Simulation summary

CaAgAs [P63/mmc]; PBE+D3(BJ); bulk elastic modulus: 60 GPa
ZrWNi [Imma], without spin polarization; r2SCAN; cell volume per atom: 16.2 A^3/atom